{"compound": "non-crystalline SiO2 with 4.1 surface OH groups per square nanometer", "system": "reaction C5H13O3Si* + H* → C5H14O3Si at a full inhibitor layer of trimethoxy(propyl)silane (bound by Si(nPr)(OMe)3 + H* → SiC5H13O2* + CH4O; 2.8 per nm²), 1.45 nm² cell", "method": "rev-vdW-DF2//r2SCAN+rVV10", "remark": "r2SCAN+rVV10 missed its lab check on layers' densities and losses; a higher saddle may lie on the way; one patch of a glass that a learned potential made; the slab has a lower form", "ΔE‡ [eV]": 3.30}
{"compound": "clean Si(001)-(2×1) surface", "system": "reaction BCl3(g) → BCl2* + Cl* (dissociative adsorption; the two halves go to neighbouring atoms of two dimers in one row) at whichever two nearby dimer atoms give the lowest path (bare Si and bare Si), 2.36 nm² cell", "method": "r2SCAN+rVV10", "remark": "this method missed its lab check on barriers; a state with two lone dangling bonds may have a lower, spin-polarized form; no saddle was found; the barrier from the intact adsorbed state is unknown", "activation energy from the start of the reaction path [eV]": 0.00}